Calculated properties

orthorhombic GeIrO$_{3}$ in #51 / r2SCAN / crystallographic density D$_{x}$ 7.09 g/cm^3 / formation energy with respect to competing phases 336 meV per atom / E$_{coh}$ 4.95 eV per atom / DOS at E$_{F}$ 0.21 per eV per atom
cubic In$_{5}$SnBi$_{3}$ in #215 / r2SCAN+rVV10 / crystallographic density D$_{x}$ 6.86 g/cm^3 / formation energy with respect to competing phases 61 meV per atom / E$_{coh}$ 2.65 eV per atom / DOS at E$_{F}$ 0.14 per eV per atom